Calculated properties

| Formula | Symmetry | Case | Functional | Specific surface energy [J/m²] |
|---|---|---|---|---|
| ZnMgSiO₄ | Pnma, orthorhombic | (201) slab | DFT (r2SCAN) | 1.28 |
| Ba4AgHgSnSb | R3m | (01-15) surface | r2SCAN+rVV10 | 0.62 |
| AgCsSe | P6₃/mmc, hexagonal | (112̄1) slab | r2SCAN+rVV10 | 0.44 |
| scandium orthotantalate | I4₁/a, tetragonal | (110) slab | DFT (r2SCAN) | 0.90 |